Calculated properties

Within harmonic transition-state theory on r²SCAN+rVV10//rev-vdW-DF2, the reaction Ru(C2H5)Cp(CO)2* → Ru(C2H5)Cp(CO)* + CO* on Ru(0001) precovered with 5.0 C2H5 per nm² (1.59 nm² cell) (remark: the same calculation in rev-vdW-DF2 missed its lab check on clean surfaces' barriers; the layer rearranges into a higher form than its reference, and a lower one may exist; the search may have missed a lower arrangement of the layer; may be too fast, as any rise to the separated fragments isn't counted) is found to have a log10 of the forward rate constant in s⁻¹ (200 °C) of 6.5, a log10 of the forward rate constant in s⁻¹ (300 °C) of 7.8, a log10 of the forward rate constant in s⁻¹ (400 °C) of 8.6 and a log10 of the reaction probability per collision from the gas (300 °C, if the layer doesn't block it) of -0.1.
dissociation of adsorbed Rh(cyclo[C(CHCH3)CHCHCHCH]) into Rh* and cyclo[C(CHCH3)CHCHCHCH]* on Rh(211) was studied in harmonic transition-state theory on RPBE//rev-vdW-DF2 (remark: close to its periodic image, so may depend on the cell's size), where its log10 of the forward rate constant in s⁻¹ (200 °C) equals 7.5, its log10 of the forward rate constant in s⁻¹ (300 °C) equals 8.5, its log10 of the forward rate constant in s⁻¹ (400 °C) equals 9.1 and its log10 of the backward rate constant in s⁻¹ (300 °C, per site at unit coverages) equals 10.2.
Within harmonic transition-state theory on RPBE//rev-vdW-DF2, the reaction of adsorbed Si2H6 with adsorbed Cl to form adsorbed SiH3SiH2 and HCl on silicon-terminated RhSi(011) (MnP-type structure with b < a < c) (remark: a lower minimum lies just before the saddle; further bonds break past the saddle) is found to have a log10 of the forward rate constant in s⁻¹ (200 °C, per site at unit coverages) of 0.5, a log10 of the forward rate constant in s⁻¹ (300 °C, per site at unit coverages) of 2.7 and a log10 of the forward rate constant in s⁻¹ (400 °C, per site at unit coverages) of 4.2.
Within harmonic transition-state theory on rev-vdW-DF2, the reaction MoO2(acac)* → MoO(acac)* + O* on Mo(321) (acac: acetylacetonate) (remark: this method missed its lab check on barriers) is found to have a log10 of the forward rate constant in s⁻¹ (200 °C) of 9.9, a log10 of the forward rate constant in s⁻¹ (300 °C) of 10.5, a log10 of the forward rate constant in s⁻¹ (400 °C) of 10.8 and a log10 of the backward rate constant in s⁻¹ (300 °C, per site at unit coverages) of 2.6.
the CH2CH* → CH2C* + H* step on the Ni-terminated δ-Ni2Si(100) slab (axes b < a < c) was studied in harmonic transition-state theory on optB88-vdW//rev-vdW-DF2 (remark: the same calculation in rev-vdW-DF2 missed its lab check on barriers), where its log10 of the forward rate constant in s⁻¹ (200 °C) equals 4.1, its log10 of the forward rate constant in s⁻¹ (300 °C) equals 5.8, its log10 of the forward rate constant in s⁻¹ (400 °C) equals 6.9 and its log10 of the backward rate constant in s⁻¹ (300 °C, per site at unit coverages) equals 8.1.
Within harmonic transition-state theory on optB88-vdW//rev-vdW-DF2, the reaction CN* → C* + N* on Ru/Si-terminated CsCl-type RuSi(110) (remark: the same calculation in rev-vdW-DF2 missed its lab check on barriers) is found to have a log10 of the forward rate constant in s⁻¹ (200 °C) of -11.5, a log10 of the forward rate constant in s⁻¹ (300 °C) of -7.4, a log10 of the forward rate constant in s⁻¹ (400 °C) of -4.6 and a log10 of the backward rate constant in s⁻¹ (300 °C, per site at unit coverages) of -3.3.
the reaction Ti(N(CH3)2)2Cl2* + Al(N(CH3)2)2* → Al(N(CH3)2)2Cl* + Ti(N(CH3)2)2Cl* on Al-terminated Al3Ti(110) was studied in harmonic transition-state theory on optB88-vdW//rev-vdW-DF2 (remark: the same calculation in rev-vdW-DF2 missed its lab check on barriers), where its log10 of the forward rate constant in s⁻¹ (200 °C, per site at unit coverages) equals 3.6, its log10 of the forward rate constant in s⁻¹ (300 °C, per site at unit coverages) equals 5.3, its log10 of the forward rate constant in s⁻¹ (400 °C, per site at unit coverages) equals 6.4 and its log10 of the backward rate constant in s⁻¹ (300 °C, per site at unit coverages) equals 2.5.
the step in which surface-bound cyclopentadienyl reacts with one O adatom to leave the CCHCHCHCH ring and OH bound to W(110) was studied in harmonic transition-state theory on rev-vdW-DF2 (remark: this method missed its lab check on barriers), where its log10 of the forward rate constant in s⁻¹ (200 °C, per site at unit coverages) equals -1.2, its log10 of the forward rate constant in s⁻¹ (300 °C, per site at unit coverages) equals 1.3, its log10 of the forward rate constant in s⁻¹ (400 °C, per site at unit coverages) equals 3.1 and its log10 of the backward rate constant in s⁻¹ (300 °C, per site at unit coverages) equals 10.0.